First-principles data

Calculations on tetragonal Pa₂O₃N in P4̄m2, no. 115 with DFT-r2SCAN yield a theoretical density of 10.89 g cm⁻³, a signed distance to the hull of all other phases (positive above) of -20 meV/atom, an E_coh per atom of 7.79 eV/atom and a total density of states (TDOS) at EF of 0.36 per eV per atom.
With r²SCAN+rVV10, we obtain for Na2TlSbSe3 in P213 a theoretical density of 5.31 g cm⁻³, a signed distance to the hull of all other phases (positive above) of -12 meV/atom and an E_coh per atom of 3.03 eV/atom.